DFT results

LaY<sub>2</sub>RhPd<sub>2</sub>Al<sub>3</sub> (Amm2) was studied in r²SCAN, where its maximum distance from La to its first-shell neighbors equals 3.374 Å.
CoNi<sub>2</sub>Ga<sub>3</sub> (P4/mmm) was studied in GGA-PBEsol, where its lowest optical phonon frequency at Γ (imaginary shown as negative) equals 108.3 cm⁻¹.